According to at 2090 nm, r2SCAN carried to HSE06's gap by Miller's rule, Li3AlS3 (C2) (wavelength: 2090) has a largest phase-matched effective d at 2090 nm of 0.36 pm/V, a phase-matched d²/n³ at 2090 nm of 0.02 pm²/V², a powder's d at 2090 nm of 0.29 pm/V and a largest d for like polarisations at 2090 nm of 0.47 pm/V.